Computed values

Formula  Symmetry  Case  Method  Remark  Result
centrosymmetric orthorhombic (Pbcn) HfO2 with Mg dopants on 3.12% of the metal sites and dopant-compensating vacancies on 1.56% of the O sites  -  clamped to the polar phase's (001) plane at -2% biaxial strain, in its own lowest orientation, one quasi-random Hf31MgO63 cell  r²SCAN  not checked against measurements  shortest lattice parameter of the pseudocubic cell 4.927 Å; intermediate-length cell edge in the pseudocubic setting 5.134 Å; longest cell edge in the pseudocubic setting 5.744 Å
Al(EtCp)(CH3) adsorbed on Al/Ir-terminated IrAl(110)  -  -  RPBE//rev-vdW-DF2  the same calculation in rev-vdW-DF2 missed its lab check  formation energy referenced to solid Al and gas-phase CH4 and H2 7.06 eV
solid C3H6Cl6Ge3 (SMILES [Cl][Ge]1([Cl])[CH2][Ge]([Cl])([Cl])[CH2][Ge]([Cl])([Cl])[CH2]1)  -  molecular crystal, space group P-1, 2 formula units per primitive cell, hypothetical packing copied from the Si analogue  PBE0-D4//rev-vdW-DF2  the same calculation in rev-vdW-DF2 missed its lab check on differences between like compounds  static sublimation energy without vibrational contributions 115.9 kJ mol⁻¹; solid-to-gas enthalpy change at 298 K 111.2 kJ mol⁻¹; dispersion component (D4) of the static energy of sublimation 123.7 kJ mol⁻¹
In2O3 (space group Ia-3) with 6.25% of the In atoms replaced by Nb (1.9×10²¹ cm⁻³)  -  periodic array of neutral dopants, site beside 6 O, at the undoped r2SCAN lattice, site symmetry 2, no spin-orbit coupling  HSE06 on r²SCAN geometries  not checked against measurements; another form is close in energy, and other methods may prefer it  doping-induced valence band edge shift (aligned at the host cores) -0.125 eV; band-unfolding weight of the VBM state 86 %; niobium character of the valence band edge 0.2 %; VBM spin splitting (minority − majority) 0.013 eV; E_C(doped) − E_C(undoped) with the host cores aligned -0.085 eV; conduction-band-edge spectral weight after doping 95 %
(101) face of alpha-cristobalite (SiO2) bearing 4.9 fluorine atoms per square nanometer  -  Cl atom (bonded to Al; one of 3 alike) of intact adsorbed AlCl3, coverage 0.61 per nm²  PBEsol ΔSCF on r²SCAN+rVV10 geometries  not checked against measurements  ΔBE(Cl 2p3/2) vs. Cl bonded to Al in AlCl3(g) -1.32 eV
clean Ru(0001) surface  -  RuO4 adsorbed on a full inhibitor layer of hexanethiol (bound by HexSH → C6H13S* + ½ H2; 5.7 per nm²), less one molecule per cell,, 1.57 nm² cell  r²SCAN+rVV10  -  shortest distance from the molecule's O to the surface's Ru 1.96 Å; precursor Ru height relative to the top of the undisturbed layer (highest heavy atom) -6.9 Å; Bader charge of the adsorbate -1.76 e
[AlF2(H2O)4]⁺ + F⁻ ⇌ [AlF3(H2O)3] + H2O in water  -  -  DLPNO-CCSD(T)/CBS//B3LYP-D4 plus ωB97M-V/SMD solvation with no outer waters  the same calculation in ωB97M-V/SMD missed its lab check; the method's mean absolute error on like measurements is 9.5 log units  log10 of the complex formation constant at 25 °C 20.9
Me2S2 adsorbed on hydroxylated α-Al2O3(0001), with 15.3 bridging OH per nm²  -  coverage 0.73 per nm², intact  r²SCAN+rVV10  not checked against measurements  electronic adsorption energy ΔE_ads, exothermic negative -0.58 eV
the reaction Rh(EtCp)(cod)(g) + 0.9911 chd(g) → Rh(s) + 2.743 cyclo[C(CHCH3)CHCHCHCH](g) + 1.746 CH4(g)  -  chd: 1,3-cyclohexadiene, cod: 1,5-cyclooctadiene  rev-vdW-DF2  this method missed its lab check, putting depositions too far uphill  ΔE_elec of reaction 1.21 eV; reaction free energy at 200 °C with each gas at 1 bar -1.36 eV; reaction free energy at 300 °C with each gas at 1 bar -1.84 eV; reaction free energy at 400 °C with each gas at 1 bar -2.32 eV
single gas-phase pair of neutral Fe and Ir atoms  -  lowest electronic state found, relative to the separate atoms  scalar-relativistic PBE0  not checked against measurements  V(r = 0.3 Å) 10914.4 eV; V(r = 0.35 Å) 7218.2 eV; V(r = 0.4 Å) 4880.3 eV; V(r = 0.45 Å) 3409.9 eV; V(r = 0.5 Å) 2449.2 eV; V(r = 0.6 Å) 1319.7 eV
cubic TaN  Fm-3m, no. 225  oxygen atoms randomly occupying nitrogen lattice sites, 12.0 per 100 lattice sites, or 24% of the N sites  LDA on PBEsol geometries  the perfect host distorts too; the lattice partly rebuilt itself on relaxing; a cell changed shape, which a film might not allow  density of states at the Fermi level 0.28 states/(eV atom)
pre-reactive complex for the protonolysis reaction IrF6 + HI → IrF5I + HF in the gas phase  -  quartet  ωB97X-D3(BJ)  -  ΔS with respect to the free reactants at 298 K and 1 bar -102.5 J/(mol K); d(F–I) of the shorter extra bond linking the two reactants 2.45 Å; F–I Mayer bond order (shorter extra bond linking the reactants) 0.29; r(F-I) for the longer additional inter-reactant bond 2.61 Å; Mayer bond order of the longer additional F-I bond between the two reactants 0.16; Hirshfeld fragment charge (first reactant) -0.52 e
HfF4(100) with one added HfF4 unit  -  reaction HfCl2* + 2 F* → HfF2Cl2(g) at the added Hf atom (originally bonded to 6 F), 1.52 nm² cell  RPBE//r²SCAN+rVV10  not checked against measurements  desorption energy of the volatile etch product -0.90 eV
isolated slab with 8 metal-atom layers built from bulk ferroelectric Pca21 HfO2 in the (101) orientation  -  polar axis c, with 1 × (O replaced by 2 F) on each face per 36 Å² cell  r²SCAN+rVV10  not checked against measurements; includes the effect of the field from its faces' net charge; it may have no barrier to the lower form; only metastable  excess stress per surface in the direction of the 5.01 Å cell edge (positive values tensile) -2.77 N/m; excess stress per surface transverse to the 5.01 Å cell edge (positive values tensile) 1.74 N/m; magnitude of the shear component of the excess stress per face along the 5.01 Å axis 0.64 N/m
bare RuAl(110)  -  C atom (bonded to 3 F and C) of intact adsorbed CF3COOH, coverage 1.00 per nm²  r²SCAN ΔSCF on r²SCAN+rVV10 geometries  its lab check passed, but had no case like this  E_B(C 1s) (E_F = 0, calibrated to one experimental line) 291.74 eV
the reaction Ti(N(CH3)2)(NH2)(Cp)* → Ti(N(CH3)2)(Cp)* + NH2* on N/Ti-terminated TiN(100)  -  -  RPBE//rev-vdW-DF2  -  E_TS − E_IS, with the adsorbed reactant as initial state 1.31 eV
polar o-phase of ZrO2 (Pca2₁)  -  (011) film at +3% biaxial strain  PBEsol  not checked against measurements  lattice parameter a 5.415 Å; b lattice parameter 5.062 Å; cell parameter c 5.099 Å
Si substituting for Sc at the Σ11 (113)[1-10] symmetric tilt grain boundary in L12 Al3Sc  -  0.9 solute atoms per nm²  PBEsol + Landauer transport  the same calculation in r2SCAN missed its lab check on pure metals' clean boundaries; may not be converged  additional specific resistance due to the solute -0.29 fΩ m²; resistance-area product 1.43 fΩ m²; mean electron reflection probability 45.0 %; area-normalized Landauer conductance 0.3158 ×10¹⁵ S/m²
beta-Ga2O3  C2/m, no. 12  interstitial W (W_i), in the growth that favours it most, with chemical potentials relative to the elements of 0 eV for W  r²SCAN with HSE06 band edges  a lower state may be missing; not checked against measurements  defect formation energy at the valence band maximum (q = +2) -0.59 eV
cubic AlP  F-43m, no. 216  copper interstitial at an intrinsic-type stacking fault with (111) fault plane, charge +1  PBEsol on rescaled r²SCAN geometries (VASP)  not checked against measurements; uncertain by about 0.005 eV from the potential step across the fault  minimum segregation energy over sites in the planar fault, for the side of the polar fault on which the defect has the lower energy, negative if bound to the fault 0.254 eV; minimum segregation energy over sites near the planar fault, for the side of the polar fault on which the defect has the lower energy, negative if bound to the fault -0.002 eV
a-Si3N4 with 4.3 NH2/nm² and 4.3 NH/nm²  -  reaction N-H* + HfCp(NMe2)3 → N-Hf(C5H5)(NMe2)2* + HNMe2 (HfCp(NMe2)3 = (cyclopentadienyl)tris(dimethylamido)hafnium) at a full inhibitor layer of acetic acid (bound by AcOH + NH2* → C2H3O2* + NH3; 4.3 per nm²), less one molecule per cell,, 1.16 nm² cell  r²SCAN+rVV10  not checked against measurements; its edge-sharing tetrahedra may be unusually reactive; one patch of a glass that a learned potential made; the slab has a lower form  saddle-point energy relative to the isolated reactants 0.46 eV; E_TS − E_IS, with the adsorbed state as initial state (IS) 1.40 eV; transition-state energy difference between the inhibited and uninhibited surfaces (inhibited − uninhibited, each at its best site) 0.94 eV; reaction energy to the adsorbed products, relative to the separated reactants -0.19 eV; reaction energy from the separated reactants to the separated products -0.93 eV
one Mo atom on free-standing nanoporous graphene with a pore made by removing one carbon hexagon, its 6 rim atoms replaced by O  -  at the transition state for passing through  r²SCAN+rVV10  -  distance from the sheet's mid-plane 0.74 Å; Bader charge of Mo 0.55 e; minimum Mo–O distance 2.91 Å; E_def(sheet) 0.03 eV
gaseous MgH(NH2)⁻  -  doublet, anion of: amidohydridomagnesium  ωB97X-D3(BJ)  the ion is at best metastable  Mg–H distance (center to ligand) 1.786 Å; Mg–N distance 1.955 Å; θ(H–Mg–N) 123 °
an O vacancy near the interface of SiO2 on 4H-SiC(11-20)  -  2.0 Å into the amorphous SiO2 from interface 1, at a site bonded to 2 Si  r²SCAN  one site in one model; a metastable level in HSE06; the carrier is trapped on other atoms nearby; the same calculation in HSE06 missed its lab check  thermodynamic transition level ε(0/-1) relative to the 4H-SiC valence band maximum 2.56 eV
CaMgSi2O6 (amorphous)  -  reaction Mg-O + H2O → Mg-OH + H-O of one molecule with one Mg-O bond, at one 1.91 Å bond picked as typical, with the attacked Mg bonded to 4 O, and the leaving O to 1 Si, 1 Mg and 1 Ca at angles of 98° and 142° to the bond, with the molecule beside it, before it reacts  r²SCAN+rVV10  a learned potential made the glass; other bonds change too  Bader charge on Mg at the site of attack 1.68 e; Bader effective charge of the departing O atom -1.60 e; Bader charge of the molecule-derived O -1.37 e; AIM charge on the hydrogen atom being transferred 0.63 e
NbSi2  P6222  0.2 at.% excess Nb  RPBE + dilute-defect thermodynamics  the same calculation in r2SCAN missed its lab check on diffusion in compounds; a lower path may exist  total effective activation energy (vacancy formation plus migration) for diffusion perpendicular to the c axis by Nb vacancies at 300 °C 8.75 eV; apparent basal-plane diffusion activation energy at 300 °C, Nb antisite–vacancy complex mechanism, formation plus migration 2.16 eV; apparent basal-plane diffusion activation energy at 300 °C, Si antisite–vacancy complex mechanism, formation plus migration 14.26 eV; effective E_a of diffusion by the divacancy mechanism at 300 °C, basal plane, sum of formation and migration energies 7.59 eV; in-plane (basal) effective diffusion activation energy for interstitial Nb at 300 °C, sum of formation and migration energies 4.66 eV
bare a-InGaZnO4 slab  -  etch step CH3Cl(g) → CH3 (on 1 O) + Cl (on 2 Zn) (CH3Cl breaking its C-Cl bond), 1.16 nm² cell  ωB97M-V//r²SCAN+rVV10  not checked against measurements; one patch of a glass that a learned potential made  reactant adsorption energy before reaction (negative means binding) -0.98 eV; ΔE_rxn (separated reactants → product) -2.43 eV
the reaction SiCl2OH* → SiCl2* + OH* on Mo/Si-terminated tetragonal MoSi2(110)  -  -  rev-vdW-DF2  this method missed its lab check  E_TS − E_IS, with the adsorbed reactant as initial state 0.66 eV
a-InGaZnO (In:Ga:Zn = 2:1:3)  -  H atom (neighbours Zn at 1.71 Å (which has 3 O), Zn at 1.78 Å (4 O), Zn at 2.05 Å (4 O); nearest O at 2.52 and 2.60 Å) at interstitial H (charge 0; as H on metal; nearest metals Zn at 1.7 Å, Zn at 1.8 Å, Zn at 2.1 Å, Zn at 3.5 Å and Ga at 3.5 Å)  LAK on r²SCAN geometries  a learned potential made the glass; the structure isn't a minimum in HSE06; this form is never the stable one in HSE06  isotropic part of the ¹H hyperfine tensor 397 MHz; ¹H hyperfine interaction along the principal axis of weakest coupling 395 MHz; ¹H HFCC (intermediate-magnitude principal component) 397 MHz; ¹H HFCC (largest-magnitude principal component) 398 MHz
GaN(0001) covered by 3/4 ML OH + 1/4 ML H2O at Ga atop sites  -  band of the bend of OH bonded to Ga (the lower in wavenumber of 2 such; 2 modes per cell), 1.0 nm² cell  PBEsol  the slab has an unscreened polarization field  ω_harm (intensity-weighted mean) 858 cm⁻¹
CuAl2  I4/mcm  off-center B on Al's site  PBEsol  not checked against measurements  formation energy relative to the most stable B site in the extreme Cu-rich limit, where a native defect has zero formation energy 0.52 eV; formation energy relative to the most stable B site in the extreme Al-rich limit, where a native defect has zero formation energy 1.24 eV; formation energy above that of the most favorable B site, for chemical potentials at the middle of their allowed range 0.74 eV
NiAs-type NiSb  -  (0001) top surface, current along [11-20], single crystal with fully diffuse surfaces  r²SCAN + a Boltzmann size-effect model  not checked against measurements; its bulk resistivity comes from a calculation that missed its lab check  ρ_film (5 nm, 295 K) 22.2 μΩ·cm; ρ_film (10 nm, 295 K) 15.0 μΩ·cm; ρ_film (20 nm, 295 K) 11.2 μΩ·cm